DFT results

According to r²SCAN, an In atom (bonded to 6 O; 4.00 Å from the defect) at an O vacancy (charge 0; the missing O was bonded to 3 Ga; nearest metals Ga at 1.5 Å, Ga at 1.6 Å, Ga at 2.2 Å, Ga at 3.5 Å and Ga at 3.9 Å) in non-crystalline In-Ga oxide of metal composition In:Ga = 1:5 (remark: not checked against measurements; a learned potential made the glass; with the core hole its sign may differ) has an initial-state In 1s core-level binding energy shift relative to the In average in the defect-free film of 0.19 eV and an initial-state indium 1s core-electron binding energy minus that of the same atom without the defect of 0.01 eV.

According to r²SCAN, C on the O site in β-gallium oxide (space group C2/m, monoclinic) (charge -2, at a 4-fold site of O, Cs symmetry, local vibrational mode: the only one, mainly a stretch of Ga-C) has a fraction of the mode's kinetic energy localized on the defect's C atom of 0.88 and a kinetic energy distribution (KED) fraction for one gallium atom 1.86 Å from the defect's carbon of 0.04.

According to r2SCAN+rVV10, the band of the Si-H stretch of SiH2 bonded to two Si (the higher in wavenumber of 2 such; one mode per cell) at the reacting site before the step H* + H* → H2(g) (with one atom from each of two neighbouring top atoms that aren't dimerised (SiH-H and GeH-H); each site atom also has an outer H) on H-terminated Si(001)-(2×1) (cell covering 2.4 square nanometres) has a band position (harmonic approximation) of 2199 cm⁻¹, a fundamental frequency in the Morse oscillator model of 2120 cm⁻¹ and a harmonic frequency of the deuterated isotopologue (D replacing H) of 1584 cm⁻¹.

According to scalar-relativistic r2SCAN, the isolated neutral N–Cl diatomic system (lowest state identified, atoms colliding head-on, vs. initial relative kinetic energy) (remark: not checked against measurements) has a classical turning point at 1000 eV of 0.3228 angstrom and a classical turning point at 3000 eV of 0.1928 angstrom.

According to rev-vdW-DF2//r2SCAN+rVV10, RuCpEt(CO)2 adsorbed on β-Si3N4(0001) with 6.0 NH2 and 6.0 NH per nm² (adsorbed as the whole molecule, 0.67 per square nanometre) (remark: not checked against measurements) has an adsorption energy, defined as E(adsorbate/surface) − E(surface) − E(free adsorbate) of -0.54 eV.

At the RPBE level, Au_5 on TiN(111) whose next N layer is fully replaced by NH (lowest-energy geometry found, no chemical reaction with the support) (remark: the same calculation in r2SCAN+rVV10 missed its lab check; a larger cell may hold a lower, longer shape; an idealized termination) shows a per-atom dissociation energy of the supported cluster into isolated adatoms of 0.52 eV, an E<sub>detach</sub> (one atom to an isolated adatom) of 0.87 eV, a formation energy per atom relative to the bulk metal of 0.81 eV, an average binding energy per atom of the supported cluster, free-atom reference (positive = bound) of 1.65 eV and a dissociation energy into adsorbed 3-atom and 2-atom clusters of 0.72 eV.

At the r2SCAN+rVV10 level, wurtzite-type GaN with magnesium substituted on 8.33% and tin on 8.33% of the cation sites (zero pressure, one Ga<sub>40</sub>Mg<sub>4</sub>Sn<sub>4</sub>N<sub>48</sub> SQS, single-domain state) (remark: not checked against measurements) shows an elastic constant C<sub>11</sub> of 334 GPa, an elastic constant C<sub>12</sub> of 130 GPa, an elastic constant C<sub>13</sub> of 97 GPa, an elastic constant C<sub>33</sub> of 352 GPa and an elastic constant C<sub>44</sub> of 88 GPa.

According to r2SCAN+rVV10//PBE0-D3(BJ), the gas-phase reaction H2O → OH + H (remark: not checked against measurements) has a ΔH_298K of reaction of 479.3 kJ/mol.

At the r2SCAN+rVV10//rev-vdW-DF2 level, the Langmuir–Hinshelwood reaction of Mo(acac)2 with atomic oxygen to give Mo(CH<sub>3</sub>C(O)CC(CH<sub>3</sub>)O)(acac)* and OH* on the Mo(110) facet (acac: acetylacetonate) (remark: this method puts whole depositions too far uphill) shows a reaction energy for separately adsorbed reactants and products of 0.57 eV.

According to LC-ωPBE-D3(BJ)/SMD//B3LYP-D4, Nb–N bond cleavage in NbO(OH)2-NHNbO(OH)2 (a cluster model of an oxidized niobium nitride surface) by HF2⁻ in aqueous solution (3 additional explicit H₂O, etchant at 1 mol L⁻¹, path starting with binding of the new group at the metal center) (remark: this method missed its lab check; the change with temperature is unreliable; the metal has fewer neighbors than in many solids, so may react far more easily than its film; the metal may hold too few waters; ωB97M-V's barriers on metals are below measured ones; forms with a further bridge, which can be much lower, were left out) has a lg(k/s⁻¹) per bond from Eyring theory at 80 °C and c(etchant) = 1 mol/L of 7.1.

According to rev-vdW-DF2, an ordered monolayer of the thiol C11H24OS (R-SH → RS* + H*, R = 11-hydroxyundecyl, H* on a surface anion) on bare anatase TiO2(101) (5.17 molecules per nm², 2 per cell) (remark: this kind of calculation missed its lab check; such tilts were far too large; protons moved, so the layer isn't quite the equation's product) has an average chain tilt angle with respect to the surface normal of 32 deg.

At the r²SCAN level, Cu on Zn's site next to a vacancy of Zn in wurtzite ZnO (space group P63mc) (in its lowest form at each charge) (remark: not checked against measurements) shows a relaxation volume of the defect with charge -1, electron chemical potential at the VBM of -1.7 Å3, a relaxation volume in charge state -1 with the Fermi level at the conduction band minimum of -3.3 Å3, a biaxial strain coefficient of the formation energy ((001) plane, tensile strain positive) in charge state -1, Fermi energy at the valence-band maximum of 25 meV/%, a lowest slope of formation energy vs. tensile strain among defect orientations, uniaxial stress along [100], charge -1, Fermi level at the valence band maximum of 3 meV/% and a formation energy change per unit tensile strain under [100] uniaxial stress, highest value over orientations, q = -1, E<sub>F</sub> at the valence band maximum of 13 meV/%.